DFT results

A P atom (bonded to 3 O and C) of intact adsorbed BuPO3H2 on bare Ru(0001) (coverage 0.63 per nm²) was studied in RPBE ΔSCF on r²SCAN+rVV10 geometries (remark: its lab check passed, but had no case like this), where its EB(P 2p3/2) (EF = 0, calibrated to one experimental line) equals 133.69 eV.
Within RPBE ΔSCF on r²SCAN+rVV10 geometries, a P atom (bonded to 3 Cl, and to 2 Si of the surface) of intact adsorbed PCl3 on pristine NiSi(010) in the Pnma setting with b as the smallest lattice parameter (θ = 0.89 nm⁻²) (remark: its lab check passed, but had no case like this; the thin slab distorts; the surface is metastable, as it has a lower form; at best metastable, as a reacted form is lower) is found to have an EB(P 2p3/2) (EF = 0, calibrated to one experimental line) of 130.89 eV.